formula & system & functional & remark & vertical CTL from q = -2 to q = -3 with respect to the GaAs VBM [eV] & lattice relaxation energy following the vertical -2 → -3 transition [eV] & vertical CTL from q = -3 to q = -2 with respect to the GaAs VBM [eV] & lattice relaxation energy following the vertical -3 → -2 transition [eV] & mass-weighted structural difference between the equilibrium geometries in charge states -2 and -3 [amu^½ Å] \\
\hline
an As vacancy near the interface of HfO2 on GaAs(110) & 7.1 Å into the GaAs from interface 1, the upper (110) face of GaAs against HfO2, at a site bonded to 4 Ga & HSE06 hybrid DFT & one site in one model; a metastable level; the defect moves or rebonds away from this site; this method missed its lab check & 1.14 & 0.43 & 0.53 & 0.18 & 6.8 \\